{"compound": "clean Ta(110) surface", "system": "surface Ta atom (bonded to 10 Ta, and to 5 C of the adsorbate; level with the adsorbate-free surface's top heavy atom) beside intact adsorbed HfCp(NMe2)3, at a coverage of 0.81/nm²", "method": "PBEsol ΔSCF on r2SCAN+rVV10 geometries", "remark": "its lab check passed, but had no case like this; partly dissociated, with a bond stretched by over 18%", "Ta 4f7/2 core-level binding energy (CLBE, Fermi-level reference, aligned to one measured peak) [eV]": 22.08, "XPS chemical shift of Ta 4f7/2 from the substrate component [eV]": 0.52}